DFT results

According to PET-OMat-S (machine-learned potential), GeSiC (Imm2) (-2% biaxial strain in the (001) plane) has an energy relative to the unstrained cell of 6.824 meV/atom and a mean in-plane stress, positive in tension of -3.752 GPa.

According to DFT (PBEsol), an atomically thin sheet of YCI has a density of states within about 0.2 eV of the Fermi level of 0.297 states/eV per atom.